Q: What does HSE06 on r2SCAN geometries give for an O atom (bonded to 2 In and 1 Zn at 1.91 to 2.10 Å) in amorphous InGaZnO4 (defect-free, quenched sample 1) (remark: such values missed their lab check; a learned potential made the glass)?
A: The quadrupole coupling C_Q of ¹⁷O is 5.80 MHz.